With rev-vdW-DF2 with HSE06 band edges, we obtain for a Cr atom occupying a Ga lattice site (Cr_Ga) in wurtzite GaN [No. 186] (with the pure elements as reservoirs) (remark: not checked against measurements) a formation energy with Fermi level in mid gap of 0.69 eV and a most stable charge with Fermi level in mid gap of 1 e. With rev-vdW-DF2 with HSE06 band edges, we obtain for interstitial Ni (Niᵢ) in t-HfO₂ (with the pure elements as reservoirs) (remark: a lower state may be missing; not checked against measurements) a formation energy with Fermi level in mid gap of 3.41 eV and a most stable charge with Fermi level in mid gap of 1 e.